1. ZnLi (Pm-3m): LAK (remark: doubtful) mean Fermi speed 11.27 10⁵ m/s
2. BiAuIn2 (F-43m), with the lattice vectors of Li2AuBi: PBE+D3(BJ) (remark: doubtful) mean Fermi speed 8.268 10⁵ m/s
3. SiSn (P-3m1): PW91 (remark: doubtful) mean Fermi speed 4.227 10⁵ m/s
4. rock-salt TiN (Fm-3m): revPBE mean Fermi speed 7.074 10⁵ m/s
5. NbTaAsP (Imm2), at p = 2.5 GPa: GGA-PBE (remark: doubtful) mean Fermi speed 3.254 10⁵ m/s
6. L10 CuAu (P4/mmm), -0.5% (001) biaxial strain: PBE+SOC (remark: doubtful) mean Fermi speed 9.422 10⁵ m/s
7. L10 CuNi, -0.8% (001) biaxial strain: DFT-LDA mean Fermi speed 3.154 10⁵ m/s, strain energy per atom 0.858 meV/atom, mean in-plane stress (negative in compression) -1.936 GPa
8. PtBaSb (P-6m2): LAK (remark: doubtful) mean Fermi speed 4.717 10⁵ m/s
9. AlAgTe2 (P-3m1), +3% (0001) biaxial strain, out-of-plane dimension fixed: GGA-PBE mean Fermi speed 3.947 10⁵ m/s, strain energy per atom 15.30 meV/atom, mean in-plane stress (negative in compression) 3.104 GPa
10. AgNi (Cmmm): GGA-PBE mean Fermi speed 2.864 10⁵ m/s, highest spin magnetic moment among all atomic sites 0.399 μB
11. awaruite (FeNi3): GGA-PBE (remark: doubtful) mean Fermi speed 3.435 10⁵ m/s
12. YLa (P-6m2), +3.6% (0001) biaxial strain: GGA-PBE mean Fermi speed 2.742 10⁵ m/s, mean in-plane stress (negative in compression) 2.124 GPa